Computed values

HSE06 hybrid DFT gives Ni3Sb (I4/mmm) a theoretical energy gap of 0.00 eV.

SOGGA gives MgBeAsH (P3m1) a theoretical energy gap of 0.00 eV.

AM05 gives LaCu2Ga3 (P6/mmm) (+0.8% biaxial strain in the (10-10) plane) a theoretical energy gap of 0.00 eV.

HISS+SOC gives Rb2InBiI6 (R-3) (-2.4% biaxial strain in the (11-20) plane) (remark: doubtful: the gap is so narrow that the bands may be crossed or inverted) a theoretical energy gap of 0.09 eV.